First-principles data

Crystal; Case; Theory; Remark; Distance between the phosphorus solute and its closest silicon neighbor [Å]; Distance between the phosphorus solute and its closest tantalum neighbor [Å]; Distance between the phosphorus solute and its closest nickel neighbor [Å]; net Bader charge of the P solute [e]; Voronoi volume of the P solute [Å³]
P substituting for Ni at the coincidence interface of Si-terminated NiSi₂(111) with Ta-terminated WC-type TaN(0001); most stable site, one solute atom per 0.88 nm², matched at 7:12 surface cells, rotated by 10.9°, TaN strained by -1% and -1%; r²SCAN; an idealized interface, with no sites tried inside the TaN; 2.26; 2.45; 3.09; -1.34; 14.9